First-principles data

According to r²SCAN+D3(BJ), Cd2TeSe (P-4m2) (remark: doubtful: it includes the strain energy of another functional's geometry) has an energy relative to the composition-weighted average of CdTe and CdSe in their F-43m forms of 14.27 meV atom⁻¹.